Simulation summary

Ca3Mn2N4 [Pnna]; hybrid DFT (HSE06); calculated bandgap 1.3 eV